Simulation summary

At the r²SCAN level, AgMoO₆Ti [P1, No. 1] shows an average on-site plus induced spin moment μ_s per Ag of 0.79 μ_B.

According to r2SCAN+U, Ca₂CrNbO₆ [P2₁/c, No. 14] has an average on-site plus induced spin moment μ_s per Cr of 3 μ_B.

According to r2SCAN+U+rVV10, C₄H₆MnO₆ [P2₁2₁2₁, No. 19] has an average on-site plus induced spin moment μ_s per Mn of 5 μ_B.

According to r2SCAN+U, EuK₄P₂S₈ [Ibam, No. 72] has an average on-site plus induced spin moment μ_s per Eu of 6.98 μ_B.

According to r²SCAN, KCoTiS3 [P21/m] has an average on-site plus induced spin moment μ_s per Co of 2 μ_B.

At the r2SCAN+U+rVV10 level, Ga₂I₈Mn [C2/m, No. 12] shows an average on-site plus induced spin moment μ_s per Mn of 5 μ_B.

According to r²SCAN, BaO₃RhSr [C2/m, No. 12] has an average on-site plus induced spin moment μ_s per Rh of 0.99 μ_B.

According to r²SCAN, BiNiO₆Rh [P4₂nm, No. 102] has an average on-site plus induced spin moment μ_s per Ni of 1.96 μ_B and an average on-site plus induced spin moment μ_s per Rh of 1.64 μ_B.

At the r2SCAN+U+rVV10 level, β-Br₃Ti [P6₃/mcm, No. 193] shows an average on-site plus induced spin moment μ_s per Ti of 1 μ_B.

According to r2SCAN+U, rhombohedral CoLa₂MnO₆ has an average on-site plus induced spin moment μ_s per Co of 3 μ_B and an average on-site plus induced spin moment μ_s per Mn of 3 μ_B.

According to r²SCAN, As₂CoRhSr [I-4m2, No. 119] has an average on-site plus induced spin moment μ_s per Co of 1.48 μ_B.

According to r²SCAN, FeO₆Sr₂V [P4/mmm, No. 123] has an average on-site plus induced spin moment μ_s per Fe of 4.82 μ_B.